monoclinic C20H14Cl2 (P21/c) | r2SCAN+rVV10 | hole mass (along c) 1.2 m_e | hole mass (along b) 2.3 m_e | hole mass (normal to the bc plane) 21 m_e
cotunnite (lead chloride) (Pnma) | r2SCAN+rVV10 | hole mass (along a) 1.6 m_e | hole mass (along b) 2.3 m_e | hole mass (along c) 5.4 m_e
orthorhombic VSr2O4Cl (Pbcm) | r²SCAN | hole mass (along b) 1.5 m_e | hole mass (along a) 8.1 m_e | hole mass (along c) 13 m_e
double perovskite MgLaNaTeO6 | r²SCAN | hole mass (along b) 1.7 m_e | hole mass (at 3° from a) 2.6 m_e | hole mass (at 3° from the normal to the ab plane) 3.9 m_e
salesite (basic copper iodate) | r2SCAN+rVV10 | hole mass (along b) 5.6 m_e | hole mass (along a) 8.6 m_e | hole mass (along c) 35 m_e
monoclinic CrInF3 (C2/m) | r2SCAN+U+rVV10 | hole mass (along b) 0.52 m_e | hole mass (at 24° from the normal to the bc plane) 3.4 m_e | hole mass (at 14° from [10−1]) 28 m_e
triclinic OsCuLaSrO6 (P1) | r²SCAN | hole mass (at 12° from b) 1.8 m_e | hole mass (at 15° from a) 3.3 m_e | hole mass (at 10° from the normal to the ab plane) 9.5 m_e
orthorhombic ZrCuNaSe3 (Pnma) | r²SCAN | hole mass (along b) 0.35 m_e | hole mass (along c) 2.0 m_e
monoclinic TlSbO2 (C2/c) | r2SCAN+rVV10 | hole mass (at 2° from the normal to the ab plane) 0.77 m_e | hole mass (along b) 0.81 m_e | hole mass (at 2° from a) 4.4 m_e
CuMg2O3 (C2/m) | r²SCAN | hole mass (along b) 3.5 m_e | hole mass (at 24° from the normal to the ab plane) 3.6 m_e | hole mass (at 24° from a) 6.9 m_e
orthorhombic ScZnCsTe3 (Cmcm) | r2SCAN+rVV10 | hole mass (along a) 0.17 m_e | hole mass (along c) 0.78 m_e | hole mass (along b) 3.2 m_e
tetragonal V5Tl2O13 (I4mm) | r2SCAN+U | hole mass (in the ab plane) 29 m_e
chalcopyrite zinc silicon arsenide (I-42d) | r²SCAN | hole mass (in the ab plane) 0.40 m_e | hole mass (along c) 0.29 m_e
tetragonal AlHg2AgTe4 (I-42m) | r2SCAN+rVV10 | hole mass (in the ab plane) 0.66 m_e | hole mass (along c) 0.59 m_e
orthorhombic InBa2SbTe5 (Cmc21) | r2SCAN+rVV10 | hole mass (along a) 0.31 m_e | hole mass (along c) 0.36 m_e | hole mass (along b) 5.4 m_e
Bi2(SO4)3 (C2/c) | r²SCAN | hole mass (along b) 2.1 m_e | hole mass (at 13° from c) 3.4 m_e | hole mass (at 13° from the normal to the bc plane) 7.2 m_e